| Formula | Symmetry | System | Method | Remark | Result |
|---|---|---|---|---|---|
| Pb₂GeSiS₈ | C2/m | - | r2SCAN+rVV10 | - | E_form -0.17 eV per atom |
| Sr₂NiP | Amm2 | - | GGA-PBEsol | - | ρ(300 K) 107.4 micro-ohm cm |
| tetragonal perovskite SRO | I4/mcm | +1% biaxial strain parallel to (110), zero out-of-plane strain | PET-OMat-S (machine-learned potential) | - | total energy per atom referenced to zero strain 2.907 meV atom⁻¹; half-trace of the in-plane stress tensor (compression negative) 3.667 GPa |
| K₂GeClBr₃ | Immm | constrained to the Rb₂GeClBr₃ lattice | MACE-MPA-0 (machine-learned potential) | - | lowest zone-center optical phonon frequency (negative if imaginary) -125.4 cm^-1 |
| MoB3 | C2/m | - | PET-OMat-S (machine-learned potential) | - | lowest zone-center optical phonon frequency (negative if imaginary) 195.2 cm^-1 |
| YSc₂Ga₂N₅ | I4/mmm | - | LAK | doubtful: it includes the strain energy of another functional's geometry | E_form -1.13 eV per atom |
| CdBeSSe | Pmn21 | +2.4% biaxial strain in the (001) plane | HSE06+BSE | - | n(589 nm) with excitonic effects 2.702 |
| Cu₂CdSnS₂Se₂ | Fmm2 | - | SCAN | doubtful: it includes the strain energy of another functional's geometry | E_form -0.45 eV per atom |